With HSE06 at r²SCAN's lattice, we obtain for the N–vacancy complex (N_O–V_La) in rhombohedral lanthanum aluminate (#167) (q = +2, point group C1) (remark: the structure may be metastable in r2SCAN; further local modes may be missing) a mean distance from N to 2 O neighbours (for the defect's N) of 1.263 Å.
With r2SCAN meta-GGA, we obtain for an O atom (neighbours Ga at 1.84 Å (which has 4 O), Ga at 1.90 Å (5 O), Ga at 1.91 Å (3 O); 2.96 Å from the defect) at an O vacancy (charge 0; the missing O was bonded to 1 In and 2 Ga; nearest metals Ga at 1.3 Å, Ga at 1.7 Å, In at 2.5 Å, Ga at 3.1 Å and Ga at 3.4 Å) in amorphous In-Ga-Zn oxide (In:Ga:Zn = 1:4:1) (remark: not checked against measurements; a learned potential made the glass; with the core hole its sign may differ) an initial-state O 1s binding-energy shift (relative to its element's mean in the defect-free film) of 0.22 eV and an initial-state O 1s binding-energy shift (relative to the same atom without the defect) of -0.31 eV.
With r2SCAN meta-GGA, we obtain for wurtzite-type Al0.67Sc0.33N with lanthanum substituted on 8.33% of the cation sites ((0001)-oriented film at -3% biaxial strain, single Al28Sc16La4N48 special quasirandom structure) (remark: not checked against measurements) a lattice constant a of 3.234 Å and a lattice constant c of 5.274 Å.
With PBE0-D3(BJ), we obtain for the gas-phase reaction Ta(NEt)(OiPr)3 → Ta(NEt)H(OiPr)2 + Me2CO (remark: not checked against measurements) a reaction enthalpy at 298 K of 200.9 kJ/mol and a reaction entropy at 298 K and 1 bar of 195 J/(mol K).
With LAK on r²SCAN geometries, we obtain for an H atom (neighbours In at 1.79 Å (which has 4 O), In at 2.16 Å (5 O), In at 2.44 Å (3 O); nearest O at 2.60 and 2.72 Å) at an O vacancy holding one H (charge -1; as H on metal; the missing O was bonded to 4 In; nearest metals In at 1.9 Å, In at 2.2 Å, In at 2.3 Å, In at 2.7 Å and Zn at 2.9 Å) in amorphous indium-zinc oxide (1:2 In:Zn) (remark: such values missed their lab check, which had only other elements; a learned potential made the glass; it may ionize in a larger cell; metals trap two of the electrons, and in HSE06 such forms are almost never as stable as charge +1) a quadrupole coupling C_Q of ²H of 0.062 MHz and a field-gradient asymmetry η of 0.18.
With transition-state theory on ωB97M-V//r²SCAN+rVV10, we obtain for the etch step *PH + HBr(g) → Br (on 2 In) + *PH-H (HBr splitting its H-Br bond) on InP(100)-(2×2), ending in P dimers with one H each (lateral cell area of 1.39 nm²) (remark: not checked against measurements) a log10 of the rate of crossing the barrier in s⁻¹ (from the gas at 1 Torr, per free site, 25 °C) of -2.7, a log10 of the rate of crossing the barrier in s⁻¹ (from the gas at 1 Torr, per free site, 250 °C) of -0.3, a log10 of the rate of crossing the barrier in s⁻¹ (from the gas at 1 Torr, per free site, 600 °C) of 1.1, a log10 of the rate constant of crossing the barrier in s⁻¹ (from the adsorbed state, 25 °C) of 1.7, a log10 of the rate constant of crossing the barrier in s⁻¹ (from the adsorbed state, 250 °C) of 6.4 and a log10 of the rate constant of crossing the barrier in s⁻¹ (from the adsorbed state, 600 °C) of 9.0.
With RPBE on rescaled PBEsol geometries, we obtain for a suspended (110)-oriented film, 0.8 nm in thickness, of cobalt aluminide (CoAl) (#221) (4 atomic layers thick, top surface covered by an ordered nitrogen overlayer at 8.9 atoms nm⁻²) (remark: this method missed its lab check on elements' work functions) a work function (mean of the top and bottom faces) of 5.01 eV.
With r²SCAN + Boltzmann transport with a constant mean free path, we obtain for As2BaCu2 (#139) (cell and coordinates from the r²SCAN meta-GGA) (remark: not checked against measurements) a transverse orbital magnetoresistance Δρ/ρ (averaged over three axes, with field times mean free path at 100 T nm) of 1.4 %, a transverse orbital magnetoresistance Δρ/ρ (averaged over three axes, with field times mean free path at 1000 T nm) of 36 %, a longitudinal orbital magnetoresistance Δρ/ρ (averaged over three axes, with field times mean free path at 100 T nm) of 0.52 % and a longitudinal orbital magnetoresistance Δρ/ρ (averaged over three axes, with field times mean free path at 1000 T nm) of 9.7 %.
Calculations on wurtzite-type ZnO with magnesium substituted on 66.7% of the cation sites ((0001) film, 0% biaxial strain, one Mg32Zn16O48 SQS, single-domain) with GGA-PBEsol (remark: the same calculation in r2SCAN+rVV10 missed its lab check) yield a piezoelectric constant d33,f of a clamped film (along its normal) of 10.29 pm/V.
Calculations on loss of NH2⁺ from gaseous ZrCl2(NH2)⁺ to leave neutral ZrCl2 with ωB97M-V//ωB97X-D3(BJ) (remark: not checked against measurements) yield a dissociation energy at 0 K of 8.52 eV.
Calculations on P trapped at a vacancy of Al in RuAl (Pm-3m) with RPBE on rescaled r²SCAN geometries (remark: not checked against measurements; the lone vacancy reconstructs, with one Ru atom moved from its own site to a site of Al) yield a log10 of the vacancies per host atom needed to trap half of the P (100 °C) of -85.3, a log10 of the vacancies per host atom needed to trap half of the P (400 °C) of -47.2 and a log10 of the vacancies per host atom needed to trap half of the P (800 °C) of -29.6.
With PBE0-D3(BJ)//ωB97X-D3(BJ), we obtain for the electron-induced heterolysis GeH(NH2)3 → GeH(NH2)2⁺ + NH2⁻ in the gas phase (remark: not checked against measurements) a thermochemical threshold energy at 0 K of 9.33 eV.
With r²SCAN with a full core hole, we obtain for an O atom (of a hydroxyl; neighbours Zn at 1.94 Å (which has 4 O), In at 2.11 Å (5 O); H at 0.990 Å; 0.99 Å from the defect) at interstitial H (charge +1; as a hydroxyl; nearest metals Zn at 2.5 Å, In at 2.6 Å, Ga at 2.9 Å, Zn at 2.9 Å and Zn at 3.1 Å) in amorphous phase of InGaZnO4 (3 K/ps quench) (1 eV smearing, energy calibration from the experimental ZnO peak position) (remark: not checked against measurements; a learned potential made the glass; includes a lasting rearrangement of the glass) a peak cross-section of the O K-edge absorption (1st of 2 peaks) of 1.32 Mb and a peak cross-section of the O K-edge absorption (2nd of 2 peaks) of 0.76 Mb.
Calculations on the fourth transition state in the aqueous cleavage of the Ge-O bond of GeCl2(OH)-OGeH3 (a cluster model of GeO2) by water (3 further explicit waters, in pure water, associative path; at this point: Ge-O breaks) with B3LYP-D4/C-PCM yield a Ge-O distance (bond to the leaving group) of 2.438 Å and a magnitude of the imaginary frequency of 102 cm-1.
With ωB97M-V//PBE0-D3(BJ), we obtain for the gas-phase reaction WO2(NMe2)2 → WO2H(NMe2) + MeN=CH2 (remark: not checked against measurements) an activation enthalpy at 298 K (one step) of 214.7 kJ/mol, a Gibbs energy of activation at 298 K and 1 bar (one step) of 217 kJ/mol, a Gibbs energy of activation at 500 K and 1 bar (one step) of 218 kJ/mol and a Gibbs energy of activation at 700 K and 1 bar (one step) of 219 kJ/mol.
With HSE06 on r²SCAN geometries, we obtain for an In atom (bonded to 5 O and 1 H; to 6 O without the defect; 2.29 Å from the defect) at an O vacancy holding two H (charge +2; as one H on metal and a hydroxyl; the missing O was bonded to 2 In and 1 Ga; nearest metals In at 2.1 Å, In at 2.4 Å, Ga at 2.4 Å, Ga at 3.2 Å and Zn at 3.5 Å) in amorphous In-Ga-Zn-O (In:Ga:Zn = 3:1:2) (remark: such values missed their lab check, which had only other elements; a learned potential made the glass) a quadrupole coupling C_Q of ¹¹⁵In of -232 MHz.
With r²SCAN-D4//ωB97X-D3(BJ), we obtain for the loss of Cl⁻ from TiH3Cl on gas-phase electron attachment to leave neutral TiH3 (remark: not checked against measurements) a thermochemical threshold energy at 0 K of 1.12 eV.
Calculations on (10-10) cleavage through a layer of substitutional Sc on Al sites in aluminum nitride (AlN) (#186) (wurtzite, 1.62 Sc atoms/nm² (1 per 4 primitive surface cells), charge-neutral supercell, cleaved across an interlayer spacing of 1.79 Å, both faces terminated by Al and N) with r2SCAN meta-GGA (remark: on a k-mesh that may miss the band edges) yield a calculated band gap (at a rigid opening of 0.25 Å) of 4.62 eV, a calculated band gap (at a rigid opening of 0.45 Å) of 4.31 eV, a calculated band gap (at a rigid opening of 0.65 Å) of 3.94 eV, a calculated band gap (at a rigid opening of 0.9 Å) of 3.35 eV, a calculated band gap (at a rigid opening of 1.4 Å) of 2.42 eV and a calculated band gap (at a rigid opening of 2.2 Å) of 1.75 eV.
Calculations on the aqueous cleavage of the Si-H bond of SiH(GeH3)F-H (a cluster model of SiGe) by HF (3 further explicit waters, etchant at 1 mol/L, associative path) with DLPNO-CCSD(T)/CBS//B3LYP-D4 plus ωB97M-V/SMD solvation (remark: this method missed its lab check; the change with temperature is unreliable) yield a log10 of the Eyring rate per bond in s⁻¹ (80 °C, 1 mol/L of etchant) of 1.0.
With transition-state theory on rev-vdW-DF2//r²SCAN+rVV10, we obtain for the reaction Ru(tmm)(CO)3 → Ru(tmm)(CO)2* + CO (Ru(tmm)(CO)3 = tricarbonyl(trimethylenemethane)ruthenium) at a full inhibitor layer of butyltrihydroxysilane (bound by Si(nBu)(OH)3 → SiC4H11O3* + H*; 2.8 per nm²), less one molecule per cell, on methylated amorphous SiO2 as a model for SiOCH, with 2.8 Si–CH3 nm⁻² and 1.4 OH nm⁻² (in-plane cell area 1.45 nm², pressure of the gas 10 Pa) (remark: not checked against measurements; from a constrained structure, not a true saddle; one patch of a glass that a learned potential made; the slab may have a lower form; with estimated vibrations) a log10 of the net rate per site in s⁻¹, ignoring competing reactions (150 °C) of -18.4, a log10 of the net rate per site in s⁻¹, ignoring competing reactions (250 °C) of -15.0 and a log10 of the net rate per site in s⁻¹, ignoring competing reactions (350 °C) of -12.7.
Calculations on one impact of a neutral 25 eV Ar atom on clean (111) surface of copper (at normal incidence, aiming point 0.1 Å from the highest Cu atom, line of incidence 0.10 Å from surface Cu and 1.36 Å from Cu at a depth of 2.1 Å, substrate at 0 K, depths relative to the highest substrate atom, positive into the substrate) with r²SCAN molecular dynamics (remark: one trajectory, not a mean) yield a kinetic energy of the slab (at 46.7 fs) of 11.08 eV, a kinetic energy of the slab (at 62.3 fs) of 14.36 eV, a kinetic energy of the slab (at 78.6 fs) of 10.13 eV, a kinetic energy of the slab (at 94.9 fs) of 10.54 eV, a kinetic energy of the slab (at 135.6 fs) of 5.82 eV and a kinetic energy of the slab (at 176.7 fs) of 5.32 eV.
With r²SCAN+rVV10, we obtain for an O atom (bonded to Mo; one of 2 alike) of intact adsorbed MoO2Cl2 on Si(100)-(2×1) with every dimer capped by one NH2 and one H, the NH2 groups aligned on one side of the row (areal coverage of 0.85 per square nanometer) (remark: at best metastable, as a reacted form is lower) a bond length O-Mo of 1.71 Å and a height above the adsorbate-free surface's top heavy atom of 0.4 Å.
With r2SCAN meta-GGA, we obtain for an In atom (bonded to 5 O; 3.64 Å from the defect) at an O vacancy holding one H (charge +1; as H on metal; the missing O was bonded to 4 Zn; nearest metals Zn at 1.9 Å, Zn at 2.0 Å, Zn at 2.0 Å, Zn at 2.8 Å and Zn at 3.1 Å) in amorphous indium-zinc oxide (1:5 In:Zn) (remark: such values missed their lab check, which had only other elements; a learned potential made the glass) a quadrupole coupling C_Q of ¹¹⁵In of -186 MHz and a field-gradient asymmetry η of 0.73.
Calculations on a surface Si atom (bonded to F and 3 N; 2.2 Å below the surface's top heavy atom) of amorphous Si3N4 with 4.3 F and 4.3 NH per nm² with HSE06 ΔSCF on r²SCAN+rVV10 geometries (remark: its lab check passed, but had no case like this; one small patch, and a learned potential made the glass; the surface is metastable, as it has a lower form) yield a core-level Si 2p3/2 binding energy (from the vacuum level, calibrated to one measured line) of 107.50 eV and a core-level Si 2p3/2 binding-energy shift (relative to the substrate's own line) of 0.40 eV.
With B3LYP-D4/C-PCM, we obtain for the second transition state in the aqueous cleavage of the Si-N bond of Si(OH)3-N(SiH3)2 (a cluster model of silicon nitride) by water (helped by NH4⁺) (3 further explicit waters, etchant at 1 mol/L, associative path; at this point: Si-N breaks and 2 H transfers) a Si-N distance (bond to the leaving group) of 2.036 Å and a magnitude of the imaginary frequency of 777 cm-1.
Calculations on an O atom (bonded to 2 In and 1 Zn; to 2 In, 1 Ga and 1 Zn without the defect; 1.75 Å from the defect) at an O vacancy (charge 0; the missing O was bonded to 3 In and 1 Zn; nearest metals In at 1.7 Å, In at 1.9 Å, Zn at 2.2 Å, In at 2.7 Å and In at 3.5 Å) in amorphous In-Ga-Zn-O (In:Ga:Zn = 5:1:3) with r2SCAN meta-GGA (remark: not checked against measurements; a learned potential made the glass; with the core hole its sign may differ) yield an initial-state O 1s binding-energy shift (relative to its element's mean in the defect-free film) of 0.09 eV and an initial-state O 1s binding-energy shift (relative to the same atom without the defect) of 0.12 eV.
Calculations on the gas-phase reaction Se(SiMe3)2 + HF → Se(SiMe3)F + SiHMe3 with ωB97M(2)//PBE0-D3(BJ) (remark: not checked against measurements) yield a reaction enthalpy at 298 K of 192.7 kJ/mol.
With r²SCAN+rVV10 + SOC, we obtain for N on B's site in free-standing monolayer h-BN (remark: such values missed their lab check) a transition level above valence band (+1/0) of 0.77 eV, a transition level relative to the vacuum level (+1/0) of -5.27 eV, a transition level above valence band (0/-1) of 5.00 eV and a transition level relative to the vacuum level (0/-1) of -1.04 eV.
Calculations on the aqueous equilibrium [Ru(H2O)6]³⁺ + C7H5O2⁻ ⇌ [Ru(C7H5O2)(H2O)5]²⁺ + H2O (ligand, in any protonation state: benzoate) with ωB97M-V/C-PCM//B3LYP-D4 with no outer waters (remark: the same calculation in ωB97M-V/SMD missed its lab check) yield a log10 of the binding constant at 25 °C of 25.8.
Calculations on the gas-phase dissociation EtPO3H2 → CH3CH2P(O)OH + OH (parent molecule: ethylphosphonic acid) with PBE0-D3(BJ)//ωB97X-D3(BJ) (remark: not checked against measurements) yield a bond dissociation energy at 0 K of 4.93 eV.
With r²SCAN+rVV10, we obtain for freestanding 1T-SnSe2 monolayer with one Cl adatom (remark: such values missed their lab check) a transition level above valence band (+1/-1) of 0.80 eV, a transition level below conduction band (+1/-1) of 0.30 eV and a transition level relative to the vacuum level (+1/-1) of -5.54 eV.
With r²SCAN-D4//ωB97X-D3(BJ), we obtain for the gas-phase dissociative ionization e⁻ + ZnEt2(NH3) → ZnEt2⁺ + NH3 + 2 e⁻ (remark: not checked against measurements) a thermochemical threshold energy at 0 K of 8.15 eV.